(100) Ni₇Al surface [I4/mmm], 3.5 Å thick / PBEsol+SOC / work function φ: 4.96 eV
Au8AgIn2 [Immm], neutral Au vacancy (12-fold site), 33-atom cell, from the pure elements / GGA-PBEsol / defect formation enthalpy ΔHf: 0.52 eV
(112̄0) epsilon-Fe2N-type W₂C surface, 7.8 Å thick / GGA-PBEsol / calculated energy band gap: 0.00 eV; vs experiment: bulk W2C (hexagonal): band gap = 0 eV (a metal, no gap)
RuRh [P3̄m1], substitutional Pt on the Rh site (next to 12 Rh), 25% Pt doping / r²SCAN / lattice constant a: 2.713 Å / lattice constant c: 17.44 Å / average distance from the impurity site to the 12 nearest atoms: 2.753 Å / ΔV_atom/V_atom: 1.546 %
(110) CoFe surface [Pm3̄m], 4.0 Å thick / GGA-PBEsol / N(E) within ~0.2 eV of EF: 0.804 states/eV per atom / degree of spin polarisation around EF: -53.78 % / highest spin magnetic moment among all atomic sites: 2.796 Bohr magnetons
Sc2RhGa3 [P63/mmc], Zn substituting for Ga, 1 in 18 / vdW-DF2 (remark: doubtful: it includes the strain energy of another functional's geometry) / substitutional energy: -0.43 eV
A15 Nb₃Sn, substitutional Au on the Nb site, 1-in-24 replacement / DFT-LDA (remark: doubtful: it includes the strain energy of another functional's geometry) / substitutional energy: -0.20 eV
BaSr₄InAl₅ [P6̄m2], substitutional Mg on the Al site (3-fold site), 1-in-20 replacement / HSE (remark: doubtful: it includes the strain energy of another functional's geometry) / substitutional energy: 0.44 eV
trirutile Ta₂VO₆, substitutional Li on the Ta site, 1-in-8 replacement / r²SCAN (remark: not the ground state) / lattice constant a: 4.700 Å / lattice constant c: 9.147 Å / average distance from the impurity site to the 6 nearest atoms: 2.127 Å / ΔV_atom/V_atom: -2.627 %
hexagonal ZrO [P-62m], H substituting for O, 1 in 18 / HSE / N(E) within ~0.4 eV of EF: 0.160 states/eV per atom
Ba₂Sr₂N₂FBr [P2/m] / GGA-PBEsol / formation energy per atom: -1.61 eV atom⁻¹
Ga3B5N4As4 [Cm] / r²SCAN / lattice constant a: 20.83 Å / lattice parameter b: 2.973 Å / lattice constant c: 6.548 Å
Ga₃BP₄ [P4̄m2], substitutional Hg on the Ga site (site 2 of 2), 1-in-12 replacement / GGA-PBEsol / substitutional energy: 1.66 eV
Sn₃Ge₃Se₃STe₂ [Cm] / PET-OMat-S (machine-learned potential) / volume: 27.4 Å^3/atom
HgB₂C₈N₈ [P3̄m1] / r2SCAN+D3(BJ)+SOC / calculated smallest valence-to-conduction band gap at the same k-point: 4.954 eV
MgPtCu₄ [F4̄3m], substitutional Ag on the Mg site, 1-in-4 replacement / r²SCAN / N(E) within ~0.4 eV of EF: 0.335 states/eV per atom
Nb₃Mo₃CoAl [R3], neutral interstitial N atom, 32 atoms per supercell / HSE / N(E) within ~0.4 eV of EF: 0.553 states/eV per atom / degree of spin polarisation around EF: 8.18 % / net spin magnetic moment per cell: 9.932 Bohr magnetons / highest spin magnetic moment among all atomic sites: 2.251 Bohr magnetons
Au₅Ag₄Zn₄ [P1̄], neutral Au-on-Ag antisite, 26 atoms per supercell / GGA-PBEsol (remark: doubtful) / N(E) within ~0.4 eV of EF: 0.302 states/eV per atom
Hf₂ZrPd₄Si₄ [Immm] / GGA-PBEsol / bulk modulus B: 183 GPa
Ti₆V₇ [R3̄m], neutral Ti vacancy defect (14-fold site), 52 atoms per supercell / vdW-DF3-opt1 / N(E) within ~0.4 eV of EF: 1.774 states/eV per atom
TaNbWMo [Cmm2], neutral Ta-on-W antisite, 36-atom cell / AM05 (remark: doubtful) / N(E) within ~0.4 eV of EF: 0.739 states/eV per atom
Ba₂SrAu₆ [P3̄1m], neutral Sr-on-Ba antisite, 27-atom cell, μi = μi(pure element) / HSE (remark: doubtful: it includes the strain energy of another functional's geometry) / defect formation enthalpy ΔHf: 0.07 eV
RhSn₄ [C2/m], neutral Sn vacancy defect, 30 atoms per supercell / HSE / N(E) within ~0.4 eV of EF: 0.375 states/eV per atom
(100) BaSrW₂O₈ surface [I4̄m2], 7.8 Å thick / HSE / calculated energy band gap: 6.25 eV
(100) KNa₂VSe₄ surface [I4̄2m], 7.5 Å thick / BEEF-vdW / electron affinity (EA): 4.61 eV
YPtAuIn [F4̄3m], substitutional Ni on the Au site, 1-in-8 replacement / r²SCAN / lattice constant a: 6.835 Å / average distance from the impurity site to the 8 nearest atoms: 2.896 Å / ΔV_atom/V_atom: -1.104 %
(112̄0) SrBeSbH surface [P3m1], 4.2 Å thick / r2SCAN+D3(BJ)-ATM / E_vac − E_VBM: 4.41 eV
HgTlCl, thin (100)-oriented layer, approximately 9 Å thick, indexed in the ordered unit cell, with I on the outermost Cl sites / r²SCAN / E_vac − E_VBM: 5.41 eV
Pd₂AuZn, thin (110)-oriented layer, t ≈ 9 Å, outermost Au atoms replaced with Ag / DFT-LDA / work function φ: 4.89 eV
RuIr₅ [P4/mmm] / PET-OMat-S (machine-learned potential) / volume: 14.4 Å^3/atom
ScZrZn₂ [Fm3̄m], neutral Sc vacancy defect, 32 atoms per supercell / HSE / N(E) within ~0.4 eV of EF: 0.613 states/eV per atom
CrSCl [Pmmn] / HSE12 / calculated energy band gap: 2.37 eV